First-principles data

[HSE06 (partly with r2SCAN force constants) + T-matrix and Boltzmann transport] 3C-carborundum (F-43m), tungsten replacing carbon, q = +4, W relaxed off-site to a vacancy–interstitial-like geometry, no electron–phonon scattering, defect density 1e20 cm⁻³ (remark: the same calculation in r2SCAN missed its lab check on dopants that give free carriers; the defect's scattering is probably a little low; may not be converged in the phonon mesh): relative reduction in κ_ph (300 K) = 81 %, defect-induced thermal resistivity at 300 K = 8.1 m K/kW
[HSE06 (partly with r2SCAN force constants) + T-matrix and Boltzmann transport] IGZO (R3m), selenium replacing oxygen, orientational average, 1×10²⁰ cm⁻³ neutral defects on Ga1Zn3-coordinated oxygen sites of the ordered structure (remark: the same calculation in r2SCAN missed its lab check; the real, disordered material conducts heat much less well; probably a little high, from the phonon mesh): relative reduction in κ_ph (300 K) = 23 %, defect-induced thermal resistivity at 300 K = 12 m K/kW
[PBEsol (partly with r2SCAN force constants) + T-matrix and Boltzmann transport] beta-gallium sesquioxide, germanium replacing gallium, 1 × 10²⁰ defects per cm³ on tetrahedral gallium sites, each of charge +1, excluding scattering by free electrons and holes, mean over crystal directions (remark: the same calculation in r2SCAN missed its lab check on dopants that give free carriers; the defect's scattering is probably a little low; probably a little high, from the phonon mesh): relative reduction in κ_ph (300 K) = 2.5 %, defect-induced thermal resistivity at 300 K = 1.5 m K/kW
[PBEsol (partly with r2SCAN force constants) + T-matrix and Boltzmann transport] zinc-blende Ge0.5Si0.5, vanadium replacing germanium, ordered approximant, q = -1 defect with 2 unpaired e⁻, 1E20 defects/cc, free-carrier scattering not included (remark: the same calculation in r2SCAN missed its lab check on dopants that give free carriers; leaves out scattering by the defect's spin or reorientation; from a small supercell, whose images affect the defect strongly; the real, disordered material conducts heat much less well): relative reduction in κ_ph (300 K) = 58 %, defect-induced thermal resistivity at 300 K = 13 m K/kW
[HSE06 (partly with r2SCAN force constants) + T-matrix and Boltzmann transport] wurtzite zinc monoxide, germanium replacing zinc, +2 charge state, 1 × 10²⁰ defects per cm³, excluding scattering by free carriers, isotropic average (remark: the same calculation in r2SCAN missed its lab check on dopants that give free carriers; the defect's scattering is probably a little low): relative reduction in κ_ph (300 K) = 23 %, defect-induced thermal resistivity at 300 K = 5.4 m K/kW
[r2SCAN + T-matrix and Boltzmann transport] rock-salt magnesium monoxide, potassium replacing magnesium, net charge -1 per defect, number density 1 x 10^20/cm^3, scattering by free charge carriers excluded (remark: this method missed its lab check on dopants that give free carriers; the defect's scattering is probably a little low): relative reduction in κ_ph (300 K) = 21 %, defect-induced thermal resistivity at 300 K = 5.0 m K/kW
[r2SCAN + T-matrix and Boltzmann transport] c-elemental silicon, interstitial chlorine atom, net charge +1 per defect, number density 1 x 10^20/cm^3, scattering by free charge carriers excluded (remark: this method missed its lab check on dopants that give free carriers; rough, as an atom is too loosely held to be harmonic): relative reduction in κ_ph (300 K) = 41 %, defect-induced thermal resistivity at 300 K = 4.3 m K/kW
[r2SCAN + T-matrix and Boltzmann transport] zinc-blende InP (F-43m), Ta on In's site, neutral, 2 unpaired electrons, 1e20 defects/cm³ (remark: this method missed its lab check; leaves out scattering by the defect's spin or reorientation): relative reduction in κ_ph (300 K) = 36 %, defect-induced thermal resistivity at 300 K = 8.9 m K/kW
[HSE06 (partly with r2SCAN force constants) + T-matrix and Boltzmann transport] wurtzite aluminium nitride (P63mc), interstitial carbon atom, -2 charge state, 1 × 10²⁰ defects per cm³, excluding scattering by free carriers, isotropic average (remark: the same calculation in r2SCAN missed its lab check on dopants that give free carriers; the defect's scattering is probably a little low; from a small supercell, whose images affect the defect strongly): relative reduction in κ_ph (300 K) = 59 %, defect-induced thermal resistivity at 300 K = 4.3 m K/kW
[HSE06 (partly with r2SCAN force constants) + T-matrix and Boltzmann transport] zinc-blende gallium monoarsenide, magnesium replacing gallium, net charge -1 per defect, number density 1 x 10^20/cm^3, scattering by free charge carriers excluded (remark: the same calculation in r2SCAN missed its lab check on dopants that give free carriers; the defect's scattering is probably a little low): relative reduction in κ_ph (300 K) = 27 %, defect-induced thermal resistivity at 300 K = 8.1 m K/kW
[r2SCAN + T-matrix and Boltzmann transport] diamond (carbon), substitutional vanadium atom, 1E20 defects/cm3 of charge +1, V relaxes away from the ideal site, phonon scattering by carriers not included (remark: this method missed its lab check on dopants that give free carriers): relative reduction in κ_ph (300 K) = 76 %, defect-induced thermal resistivity at 300 K = 1.3 m K/kW
[r2SCAN + T-matrix and Boltzmann transport] α-beryllium monoxide, germanium replacing beryllium, neutral defects, 1 × 10²⁰ cm⁻³, directionally averaged (remark: this method missed its lab check): relative reduction in κ_ph (300 K) = 66 %, defect-induced thermal resistivity at 300 K = 5.6 m K/kW
[PBEsol (partly with r2SCAN force constants) + T-matrix and Boltzmann transport] hexagonal gallium mononitride, sodium replacing gallium, -2 charge state, 1 × 10²⁰ defects per cm³, excluding scattering by free carriers, isotropic average (remark: the same calculation in r2SCAN missed its lab check on dopants that give free carriers; the defect's scattering is probably a little low): relative reduction in κ_ph (300 K) = 43 %, defect-induced thermal resistivity at 300 K = 3.4 m K/kW
[HSE06 (partly with r2SCAN force constants) + T-matrix and Boltzmann transport] boron nitride (F-43m), antimony replacing boron, net charge +1, 1 unpaired e⁻, 1E20 defects/cc, free-carrier scattering omitted (remark: the same calculation in r2SCAN missed its lab check on dopants that give free carriers; the defect's scattering is probably a little low; leaves out scattering by the defect's spin or reorientation; from a small supercell, whose images affect the defect strongly): relative reduction in κ_ph (300 K) = 69 %, defect-induced thermal resistivity at 300 K = 2.4 m K/kW
[r2SCAN + T-matrix and Boltzmann transport] zinc-blende gallium monophosphide, carbon replacing gallium, 1E20 defects/cm3 of charge -1, C relaxes away from the ideal site, phonon scattering by carriers not included (remark: this method missed its lab check on dopants that give free carriers; the defect's scattering is probably a little low): relative reduction in κ_ph (300 K) = 60 %, defect-induced thermal resistivity at 300 K = 15 m K/kW
[PBEsol (partly with r2SCAN force constants) + T-matrix and Boltzmann transport] alpha-aluminum(III) oxide, gold replacing aluminum, +2 charge state, 1 × 10²⁰ defects per cm³, excluding scattering by free carriers, isotropic average (remark: the same calculation in r2SCAN missed its lab check on dopants that give free carriers; the defect's scattering is probably a little low; may not be converged in the phonon mesh): relative reduction in κ_ph (300 K) = 36 %, defect-induced thermal resistivity at 300 K = 15 m K/kW